Simulation summary

crystal; space group; method; remark; result
K2TaSbO6; P4/mmm, #123; PET-MAD-S 1.6 (machine-learned potential); -; "C44 106.8 GPa; Poisson's ratio (Voigt–Reuss–Hill average) 0.209; isotropic aggregate V_P 7.442 km s⁻¹; v_t (polycrystal) 4.515 km s⁻¹; Debye temperature (elastic) 638.0 K"
In6NP2As3; P3m1; MACE-MPA-0 (machine-learned potential); -; "C44 21.71 GPa; Poisson's ratio (Voigt–Reuss–Hill average) 0.337; theoretical Vickers hardness (H_v, empirical model) 3.396 GPa; isotropic aggregate V_P 4.183 km s⁻¹; v_t (polycrystal) 2.073 km s⁻¹; Debye temperature (elastic) 233.3 K"
SrMnPb2; I4/mmm; MACE-MPA-0 (machine-learned potential); not the ground state; "C44 12.30 GPa; Poisson's ratio (Voigt–Reuss–Hill average) 0.290; isotropic aggregate V_P 2.301 km s⁻¹; v_t (polycrystal) 1.252 km s⁻¹; Debye temperature (elastic) 132.9 K"
YScN2; P4/mmm, #123; SevenNet-0 (machine-learned potential); -; "C44 102.0 GPa; Poisson's ratio (Voigt–Reuss–Hill average) 0.274; isotropic aggregate V_P 7.965 km s⁻¹; v_t (polycrystal) 4.446 km s⁻¹; Debye temperature (elastic) 622.1 K"
glaserite-type K3NaSe2O8; P-3m1; SevenNet-0+D3(BJ) (machine-learned potential); -; "C44 15.46 GPa; Poisson's ratio (Voigt–Reuss–Hill average) 0.269; isotropic aggregate V_P 4.336 km s⁻¹; v_t (polycrystal) 2.436 km s⁻¹; Debye temperature (elastic) 319.2 K"
Ru2PtNiAl4; R-3m, #166; PET-OMat-S (machine-learned potential); -; "C44 76.50 GPa; Poisson's ratio (Voigt–Reuss–Hill average) 0.298; isotropic aggregate V_P 5.875 km s⁻¹; v_t (polycrystal) 3.154 km s⁻¹; Debye temperature (elastic) 442.0 K"
Li5HfNAs2; P4/mmm, #123; MACE-MPA-0 (machine-learned potential); -; "C44 44.61 GPa; Poisson's ratio (Voigt–Reuss–Hill average) 0.230; isotropic aggregate V_P 5.411 km s⁻¹; v_t (polycrystal) 3.203 km s⁻¹; Debye temperature (elastic) 431.6 K"
KAgO; I4/mmm, #139; PET-OMAD-S (machine-learned potential); -; "C44 7.52 GPa; Poisson's ratio (Voigt–Reuss–Hill average) 0.320; isotropic aggregate V_P 3.388 km s⁻¹; v_t (polycrystal) 1.743 km s⁻¹; Debye temperature (elastic) 208.7 K"